At the r2SCAN+rVV10 level, an S atom (in a molecule with no bond to the surface; bonded to H and C; accepting an H bond from O) of intact adsorbed EtSH on amorphous SiO2 with 4.1 OH groups/nm² (adsorbate coverage of 0.69 per nm²) (remark: one small patch, and a learned potential made the glass; the surface is metastable, as it has a lower form) shows a bond length S-H of 1.35 Å, a bond length S-C of 1.83 Å, a hydrogen-bond length from H to its acceptor (accepted from O) of 2.18 Å and a height above the adsorbate-free surface's top heavy atom of 0.3 Å.

At the rev-vdW-DF2//r2SCAN+rVV10 level, the reaction Ga* + 3 F* + 2 CH3OH(g) → Ga vacancy + GaF(OCH3)2(g) + 2 HF(g) at a top Ga atom (originally bonded to 3 F and 2 O) on fluorinated β-Ga2O3(010) with 11.6×10¹⁴ F/cm² (surface unit cell of 1.37 nm²) (remark: r2SCAN+rVV10 missed its lab check on which materials etch; the surface is metastable, as it has a lower form) shows an overall reaction energy per atom removed of 4.40 eV.

According to ωB97X-D3(BJ), the gas-phase addition MoOF4 + H2O → Mo(OH)2F4 has an activation entropy at 298 K and 1 bar (from separated reactants, singlet path) of -143.3 J/(mol K) and a zero-point contribution to the activation enthalpy (from separated reactants, singlet path) of -0.8 kJ/mol.

At the HSE06-D3(BJ)//r2SCAN+rVV10 level, the reaction Cl* + H* → HCl(g) (recombinative desorption) at two neighbouring rebonded atoms at a step's foot (Si-Cl and Ge-H) on otherwise clean Si(001)-2×1 with rebonded SB steps (4.73 nm² cell) (remark: not checked against measurements; a structure isn't fully relaxed; the steps were kept buckled, though a level form with spins is lower in some methods) shows a reaction energy (to the separated products) of 2.57 eV.

At the LAK level, CoBe12 (space group I4/mmm) (r²SCAN geometry) shows a ballistic conductance per area (across the (001) plane) of 0.370 ×10¹⁵ S/m², a ballistic conductance per area (across the (100) plane) of 0.357 ×10¹⁵ S/m², a ballistic conductance per area (across the (110) plane) of 0.350 ×10¹⁵ S/m², a ballistic conductance per area (across the (101) plane) of 0.383 ×10¹⁵ S/m² and a ballistic conductance per area (across the (111) plane) of 0.387 ×10¹⁵ S/m².

According to RPBE//rev-vdW-DF2, the reaction Al(CH3)* + H* → Al* + CH4* on Al/Ir-terminated IrAl(110) has an activation barrier from the separately adsorbed reactants of 2.05 eV.

According to HSE06, a Cr substitutional on Ga (Cr_Ga) in zinc-blende gallium antimonide (space group F-43m) has a distance from the Cr atom to its nearest neighbour, Sb (charge 0) of 2.65 Å, a displacement of the Cr atom from the lattice site (charge 0) of 0.02 Å, a distance from the Cr atom to its nearest neighbour, Sb (charge -1) of 2.65 Å, a displacement of the Cr atom from the lattice site (charge -1) of 0.03 Å, a distance from the Cr atom to its nearest neighbour, Sb (charge -2) of 2.62 Å and a displacement of the Cr atom from the lattice site (charge -2) of 0.11 Å.

At the r2SCAN level, Ca-Zr co-doped wurtzite AlN with 8.33% Ca and 8.33% Zr on the cation sites ((0001) epitaxial film, +1% biaxial strain, alloy modeled by one Al40Ca4Zr4N48 SQS) (remark: not checked against measurements) shows a static permittivity perpendicular to c (at fixed strain) of 9.20 and a static permittivity along c (at fixed strain) of 11.64.

At the harmonic transition-state theory on RPBE//rev-vdW-DF2 level, the surface dissociation step CH3N(CH3)CHCH(CH3)O* + * → CH3CHCHN(CH3)CH3* + O* on Ni/Si-terminated NiSi(111) shows a log10 of the forward rate constant in s⁻¹ (200 °C) of 2.9, a log10 of the forward rate constant in s⁻¹ (300 °C) of 4.8, a log10 of the forward rate constant in s⁻¹ (400 °C) of 6.1 and a log10 of the backward rate constant in s⁻¹ (300 °C, per site at unit coverages) of -3.8.

At the RPBE on r2SCAN geometries level, a Ru substitutional on N (Ru_N) in tungsten mononitride (space group Pm-3m) (chemical potentials bounded by the elemental phases or spontaneous vacancy formation, competing compounds not considered) (remark: not checked against measurements) shows a solution energy (W-rich, Ru from bulk Ru) of 1.92 eV and a solution energy (N-rich, Ru from bulk Ru) of 2.39 eV.

At the HSE06 level, the vacancy-Ga pair (V_Zn–Ga_Zn) in wurtzite zinc oxide (charge 0, spin 1/2, about C1 symmetry, nucleus: O with 3 Zn at 2.00 to 2.01 Å, with the most spin) shows a principal ¹⁷O hyperfine value (smallest in size) of 70.2 MHz, a principal ¹⁷O hyperfine value (middle in size) of 70.3 MHz, a principal ¹⁷O hyperfine value (largest in size) of -307 MHz and a core-polarization part of the isotropic ¹⁷O hyperfine coupling of 108 MHz.

At the ωB97M-V//ωB97X-D3(BJ) level, the gas-phase dissociative ionization e⁻ + norbornadiene → C7H7⁺ (SMILES C1=CC2C=C[C]1C2) + H + 2 e⁻ (parent molecule: bicyclo[2.2.1]hepta-2,5-diene) shows a thermochemical threshold energy at 0 K of 11.83 eV.

At the r2SCAN level, P_Al substitution at the Σ5 (310)[001] STGB in Cu3Au-type Al3Sc (solute concentration per unit boundary area: 0.95 nm⁻²) (remark: not checked against measurements) shows a segregation energy from the same sort of site in bulk Al3Sc (negative if bound) (most stable site) of -1.08 eV.

At the LAK on r2SCAN geometries level, an O atom (bonded to 4 In; 3.49 Å from the defect) at interstitial H (charge -1; as H on metal; nearest metals In at 1.8 Å, In at 2.1 Å, In at 3.1 Å, In at 3.5 Å and In at 3.7 Å) in amorphous In-Ga-O with In:Ga = 3:1 (remark: such values missed their lab check; a learned potential made the glass; usually not the lowest form at this charge) shows a quadrupole coupling C_Q of ¹⁷O of 1.55 MHz.

At the r2SCAN level, Mg-Ta co-doped h-BN-like AlN (25% Mg, 12.5% Ta of cation sites), constrained to be planar (Al30Mg12Ta6N48 SQS supercell, one configuration, coherent with wurtzite (0001) at -1% biaxial strain) (remark: not checked against measurements) shows an energy relative to the wurtzite film of 304.4 meV per formula unit.

At the rev-vdW-DF2 on r2SCAN+rVV10 geometries level, one H2 molecule in HfSiO4 with an amorphous structure (one amorphous cell, at its Hf3Si2O5 ring bottleneck, nearest atom 2.06 Å from the center in the gas-free matrix, minimum penetrant–matrix distance H–O 2.22 Å) (remark: not checked against measurements; a learned potential made the glass; the top is approximate, as no saddle converged) shows a barrier to permeation (highest point of the easiest path through the glass, relative to the free gas) of 0.63 eV and a barrier to diffusion (highest point of the easiest path through the glass, relative to the lowest site) of 0.74 eV.

According to PBEsol, the band of the bend of SiH bonded to three Si (4 modes per cell) at the reacting site before the step Si-H* + HfI4 → Si-HfI3* + HI on Si(100)-(2×1):H with one H bonded to each Si of every dimer (1.2 nm² supercell) (remark: not checked against measurements; rough, from few k-points) has an infrared intensity (per cell, summed over both in-plane directions) of 1200 km/mol.

At the ωB97M-V//ωB97X-D3(BJ) level, the gas-phase dissociation Ge(OEt)4 → Ge(OEt)3 + OEt (remark: not checked against measurements; a structure keeps a stray imaginary mode) shows a bond dissociation energy at 0 K of 3.86 eV.

According to ωB97M-V//ωB97X-D3(BJ), removal of one neutral bromine atom from NbBr3⁺ in vacuum to leave NbBr2⁺ (remark: not checked against measurements) has a dissociation energy at 0 K of 3.60 eV.

At the transition-state theory on optB88-vdW//r2SCAN+rVV10 (no better than guessing on published processes) level, the initial uptake of Mo(CO)6 after the inhibitor 2,2,6,6-tetramethyl-3,5-heptanedione (enol) (100 Pa; a layer with a one-molecule gap in each cell wherever it stays) on bare Mo(110) versus amorphous Si3N4 with 4.3 NH2 and 4.3 NH per nm² (precursor at 10 Pa) (remark: r2SCAN+rVV10 missed its lab check on sticking probabilities; first steps on ideal surfaces, not a film's selectivity; one patch of a glass that a learned potential made; the slab has a lower form; this approach missed its lab check on selectivity; uptake on Mo(110) may be too high) shows a log10 of the uptake rate on Mo(110) over that on Si3N4 (150 °C) of 9.7, a log10 of the uptake rate on Mo(110) over that on Si3N4 (250 °C) of 8.7 and a log10 of the uptake rate on Mo(110) over that on Si3N4 (350 °C) of 8.0.

At the CCSD(T)//PBE0-D3(BJ) level, the gas-phase reaction Ti(iBu)Cl3 → TiHCl3 + Me2C=CH2 (remark: not checked against measurements) shows a reaction enthalpy at 298 K of 133.0 kJ/mol.

According to PBE0-D3(BJ), the gas-phase reaction SbCl → Sb + Cl has a bond dissociation enthalpy at 298 K of 310.6 kJ/mol and a reaction entropy at 298 K and 1 bar of 95 J/(mol K).

According to binary-encounter-Bethe (BEB) theory on Hartree-Fock orbitals with an ωB97M-V threshold, gaseous Ta(SH) (name: (sulfanyl)tantalum) (remark: not checked against measurements; Hartree-Fock's electronic state may differ from DFT's; a ground state's spin is unsure) has an electron-impact ionization rate coefficient (Maxwellian electrons, kT = 2 eV) of 1.1e-15 m³/s, an electron-impact ionization rate coefficient (Maxwellian electrons, kT = 3 eV) of 5.8e-15 m³/s, an electron-impact ionization rate coefficient (Maxwellian electrons, kT = 5 eV) of 2.6e-14 m³/s and an electron-impact ionization rate coefficient (Maxwellian electrons, kT = 10 eV) of 9.9e-14 m³/s.

At the LDA level, the polar Pca2₁ phase of HfO2 with 12.5 cat.% Al and 12.5 cat.% Ta (σ = 0, Hf24Al4Ta4O64 SQS (one configuration), monodomain, direction 1 = longest axis, direction 3 = +P defined from the fluorite structure) (remark: not checked against measurements) shows an elastic constant C44 of 77 GPa, an elastic constant C55 of 75 GPa and an elastic constant C66 of 115 GPa.